Calculated properties

* reaction MoO2Cl2* + SiH3* → MoO2Cl* + SiH3Cl* on Mo/Si-terminated tetragonal MoSi2(110): rev-vdW-DF2 d(Mo–Cl) at the transition state for the bond being cleaved 3.02 Å, chlorine-silicon distance in the activated complex (bond being formed) 2.78 Å, ν$_{imag}$ of the transition state (magnitude, slab frozen) 116 1/cm, Bader charge on the adsorbate in the transition state (net) -1.32 e, change in forward activation energy on including zero-point energy -0.02 eV
* α-quartz SiO$_{2}$ (#154), $\mathrm{H_{i}}$–$\mathrm{H_{i}}$ center, charge -1, spin 1/2, about C2 symmetry, nucleus: O with 2 Si at 1.60 to 1.61 Å, 2.4 Å from the atom with the most spin, mean of 2 alike: DFT-HSE06 (remark: this charge is never the stable one) isotropic ¹⁷O hyperfine constant A$_{iso}$ -10.5 MHz, ¹⁷O dipolar hyperfine coupling T (A∥ = a$_{iso}$ + 2T) -1.45 MHz, quadrupolar coupling constant χ of oxygen-17 -5.59 MHz, EFG asymmetry parameter η 0.10, site spin magnetisation (Voronoi-cell integration) 0.009 electrons, spin-up minus spin-down s occupation in the atom's PAW sphere 0.001 electrons
* one platinum atom replacing silicon 4.2 Å into CsCl-type RuSi from the (110) facet terminated by ruthenium and silicon: BEEF-vdW on rescaled rev-vdW-DF2 geometries (remark: the same calculation in rev-vdW-DF2 missed its lab check on pure metals) substitution energy of Pt for Si relative to bulk Pt and bulk Si 2.56 eV
* ZnInGaO$_{4}$ (#160), vanadium incorporated on the gallium sublattice, modeled as ordered, charge state q = +2: DFT-r2SCAN V off-centering distance d$_{off}$ 0.04 Å
* Si(111), with one H on each top Si atom, then modified (added H: 1.7 per nm²), recoil ejection of SiH from the surface, single trajectory, recoil energy 9.896 eV, whole SiH group kicked along the outward surface normal, 3 Si–Si bonds to the surface, group's Si atom 1.50 Å below the topmost atom, 1.15 nm² cell, 0 K: r²SCAN molecular dynamics SiH displacement along the outward normal at t = 97.69 fs 3.51 Å
* product complex of the gas-phase protolysis Rh(EtCp)(CO)2 + HI → RhI(CO)2 + EtCpH, singlet; EtCpH: 1-ethylcyclopentadiene: r²SCAN-D4//ωB97X-D3(BJ) (remark: not checked against measurements) H(298 K) − ΣH(free reactants, 298 K) -53.6 kJ/mol
* the gas-phase dissociation SiH2(py) → SiH2 + pyridine, py: pyridine: ωB97M-V//ωB97X-D3(BJ) (remark: not checked against measurements) BDE(0 K) 1.24 eV
* H/Ge(110) (H-capped everywhere but the reacting site), band of the Ge-H stretch of GeH bonded to three Ge (2 modes per cell) at the reacting site before the step GeH3* → GeH* + H2(g) (at two bonded surface atoms (Ge-GeH3 and Ge-H)), lateral cell size 1.4 nm²: r²SCAN+rVV10 intensity-weighted mean harmonic frequency 2044 1/cm, anharmonic wavenumber estimated from a Morse potential 1963 1/cm, harmonic frequency with H replaced by D 1455 1/cm
* gas-phase ion-pair formation e⁻ + GaMe2Br → GaMe2⁺ + Br⁻ + e⁻: PBE0-D3(BJ)//ωB97X-D3(BJ) (remark: not checked against measurements) thermochemical reaction threshold ΔE(0 K) 6.75 eV
* a-SiOCN (11 at.% H, Si$_{40}$O$_{40}$N$_{18}$C$_{10}$H$_{14}$ supercell), reaction Si-C + HF → Si-F + H-C of one molecule with one Si-C bond, one site picked for a low-lying product, d(Si–C) = 1.98 Å, attacked Si bound to 3 O + 1 C, leaving C to 2 H + 2 Si, ∠Si–C–X = 101°, 102°, 140°: transition-state theory on r²SCAN+rVV10 (remark: not checked against measurements; the glass is a bond-switching model; no tunnelling or back reaction) log10(A/s⁻¹) at 900 °C (ZPE term included in A) 12.3
* TaSi2 (P6222), B on Si's site at the stacking fault on (0001), with a shift of 1/6[2-1-10]: DFT-r2SCAN (remark: not checked against measurements) E$_{seg}$ at the site nearest the fault plane, negative for binding 0.118 eV, E$_{seg}$ at the most stable site near the fault, negative for binding -0.013 eV, change in fault energy per 1% of sites, estimated for a dilute random solid solution 4.6 mJ/m²
* amorphous InZnO_x (In/Zn = 2/1), Zn atom (bonded to 4 O at 1.94 to 2.00 Å), pristine structure from quench run 1: r²SCAN with semicore states (remark: such values missed their lab check; a learned potential made the glass; the sign means little, as η is near 1) C_Q(⁶⁷Zn) -19.3 MHz